First-principles data

Compound	Space group	Case	Functional	a-axis lattice constant [Å]	Unit-cell parameter c [Å]	Mass per unit volume [g/cm3]	Average nearest-neighbor distance [Å]	Shortest center-to-vertex distance in the Sr coordination polyhedron [Å]	Longest Sr–neighbour distance in the first coordination sphere [Å]
SrCa3Hf4Sb8	R-3m	under 6 GPa pressure	r2SCAN meta-GGA	8.208	21.56	7.509	2.915	3.108	3.108